DFT results

CdN3 (P21/c) / r2SCAN+D3(BJ) (remark: doubtful) / effective mass of electrons 0.49 m_e
SrPbF6 (strontium hexafluoroplumbate) (R-3) / MN15-L / effective mass of electrons 0.67 m_e
Ba3ZnAs2O (P4/mmm) / optB88-vdW / effective mass of electrons 0.32 m_e
BaSrZr2O6 (Pmma), Pmma order with 67% unlike pairs / LAK / effective mass of electrons 0.60 m_e
HgPb4S3Se2 (I4/mmm) / AM05 / effective mass of electrons 0.28 m_e
Ag2Bi2ZrO4Se2 (I4/mmm) / LDA+U / effective mass of electrons 0.21 m_e
C16H10ZnN4O2 (P-1), at 2 GPa / HSE06+D3(BJ) (remark: doubtful) / effective mass of electrons 5.86 m_e
C4H8N10O8 (P-1), under biaxial strain of +1.6% in the (010) plane, other dimensions fixed / r2SCAN+D3(BJ) (remark: doubtful) / effective mass of electrons 4.85 m_e